DFT results

According to RPBE, the Σ5 (001) twist grain boundary in fcc Cu (remark: not checked against measurements) has a work of separation into two free surfaces of 1.84 J/m2.